DFT results

Task: estimate the PET-OMat-S (machine-learned potential) result for triclinic Pt7NiBa4P12 in P-1.
Answer: volume per atom 22.8 Å³ per atom

Q: What does PET-OMat-S+D3(BJ) (machine-learned potential) give for monoclinic InAlGa2TeSeS2 in Cm?
A: The volume per atom is 25.4 Å³ per atom.